Calculated properties

- BiSbAlS4Br (Cm), -1.6% (001) biaxial strain: r2SCAN+D3(BJ) theoretical band gap Eg 1.83 eV
- TiSi3O8 (Cmmm): hybrid DFT (HSE06) theoretical band gap Eg 3.59 eV
- Sc2InGaS6 (Pm): rVV10 ΔEf -1.34 eV per atom
- Cu3Au-type VPt3, +3% strain along [001], no Poisson relaxation: DFT (r2SCAN) min. optical phonon freq. at Γ (imag. as negative) 97.17 1/cm